First-principles data

DSH gives Sr3PBr3 (Pm-3m) a calculated min. direct gap of 3.085 eV.

GW (G₀W₀@r2SCAN) predicts that Cs2SbOF5 (I4mm, #107) has a calculated min. direct gap of 6.896 eV.

LDA gives Ba2Nb2O7 (C2/m, #12) a calculated min. direct gap of 4.231 eV.

HSE06 predicts that BaPbTe2 (R3m, #160) has a calculated min. direct gap of 1.938 eV and a directional harmonic mean hole mass ⟨1/mh*⟩⁻¹ of 1.161 mₑ.